DFT results

According to DFT-HSE06, Ca2RuAg3O6 (#12) (remark: not the ground state) has a calculated largest energy gap near the Fermi level of 1.508 eV, a calculated ε(lowest unoccupied) − ε(highest occupied) of 1.508 eV and a maximum local spin moment of 2.194 μB.
At the DFT-r2SCAN level, a neutral F interstitial in CsHgAlF6 (P312) (27-atom cell) shows a calculated largest energy gap near the Fermi level of 3.935 eV and a calculated ε(lowest unoccupied) − ε(highest occupied) of 0.000 eV.
At the DSH level, substitutional Tl on the Hg site (TlHg) in HgGaAlS3Se (#1) (1/5 substitution) shows a calculated largest energy gap near the Fermi level of 1.358 eV, a calculated ε(lowest unoccupied) − ε(highest occupied) of 0.776 eV, a cell spin magnetic moment of 1 μB and a maximum local spin moment of 0.221 μB.
According to DFT-PBEsol, substitutional Br on the O site (BrO) (3-fold site) in HfNb3O6 (#148) (1/24 substitution) (remark: doubtful) has a calculated largest energy gap near the Fermi level of 0.617 eV.
At the DFT-HSE06 level, a neutral interstitial H atom (H_{i}) in Na2SrPbCl6 (#146) (40 atoms/cell) shows a calculated largest energy gap near the Fermi level of 3.634 eV, a calculated ε(lowest unoccupied) − ε(highest occupied) of 1.614 eV, a cell spin magnetic moment of 1 μB and a maximum local spin moment of 0.353 μB.
According to DFT-HSE06, a substitutional Cu impurity at the B site in cubic BAs (1 out of 27) has a calculated largest energy gap near the Fermi level of 1.168 eV and a calculated ε(lowest unoccupied) − ε(highest occupied) of 0.000 eV. Experiment gives undoped BAs (cubic, F-43m) a band gap of 1.81 eV.
At the GAM level, substitutional P on the O site (PO) in B3 ZnO (1/16 substitution) shows a calculated largest energy gap near the Fermi level of 0.521 eV and a calculated ε(lowest unoccupied) − ε(highest occupied) of 0.000 eV. In experiments on undoped ZnO (zinc blende, F-43m), the band gap is 3.27 eV.
According to PBE0, substitutional S on the Se site (SSe) in HgGa4As4Se (#160) (1/4 substitution) has a calculated largest energy gap near the Fermi level of 1.633 eV and a calculated ε(lowest unoccupied) − ε(highest occupied) of 1.633 eV.
At the RS-DDH level, Se substituting for O (next to 2 Ge) in GdMnGe2O7 (Cmme) (1 in 28) (remark: doubtful) shows a calculated largest energy gap near the Fermi level of 2.354 eV.
At the DD-RSH-CAM level, KAuHgS2 (#2) shows a calculated largest energy gap near the Fermi level of 3.138 eV and a calculated ε(lowest unoccupied) − ε(highest occupied) of 3.138 eV.
According to rev-vdW-DF2, substitutional Y on the Sc site (YSc) in Sc4C3 (#220) (1/32 substitution) has a calculated largest energy gap near the Fermi level of 0.340 eV and a calculated ε(lowest unoccupied) − ε(highest occupied) of 0.340 eV.
At the DFT-HSE06 level, substitutional Sb on the Hg site (SbHg) in Cu2HgSiS3Te (#8) (1/4 substitution) shows a calculated largest energy gap near the Fermi level of 0.601 eV and a calculated ε(lowest unoccupied) − ε(highest occupied) of 0.000 eV.
According to DFT-r2SCAN, C substituting for Al in rhombohedral LaAlO3 (R-3c) (1 in 8) has a calculated largest energy gap near the Fermi level of 2.036 eV and a calculated ε(lowest unoccupied) − ε(highest occupied) of 1.588 eV. Experimentally, undoped LaAlO3 (perovskite, R-3c) has a band gap of 5.6 eV.
According to DFT-r2SCAN, LiScPb2O6 (#146) has a calculated largest energy gap near the Fermi level of 1.518 eV and a calculated ε(lowest unoccupied) − ε(highest occupied) of 1.518 eV.
At the HISS level, substitutional Ga on the Si site (GaSi) in ZnSiO3 (#72) (1/12 substitution) shows a calculated largest energy gap near the Fermi level of 4.862 eV, a cell spin magnetic moment of 1 μB and a maximum local spin moment of 0.489 μB.
At the vdW-DF2 level, MgHgZnS3 (#156) shows a calculated largest energy gap near the Fermi level of 0.564 eV and a calculated ε(lowest unoccupied) − ε(highest occupied) of 0.564 eV.